{"compound": "CoSi2(111) (bare, Si-Co-Si termination)", "system": "N atom (bonded to 2 C and Ta; N-C 1.46 Å, N-Ta 2.04 Å; one of 3 alike) of intact adsorbed Ta(NMe2)5, coverage 0.91 per nm²", "method": "r²SCAN ΔSCF on r²SCAN+rVV10 geometries", "remark": "not checked against measurements; at best metastable, as a reacted form is lower", "initial-state part of the N 1s shift (relative to N bonded to 2 C and Ta in gaseous Ta(NMe2)5, a mean over 5 such atoms, after adding the adsorbate-free surface's work function) [eV]": 2.19}